compound & case & theory & remark & segregation energy from its most stable site in bulk Ru (negative if bound) (most stable site) [eV] \\
\hline
Si solute at the (20$\bar{2}$1)[1$\bar{2}$10] STGB in hcp Ru & segregant areal density 1.39 nm^-2 & PBEsol & the same calculation in r2SCAN missed its lab check & -0.68 \\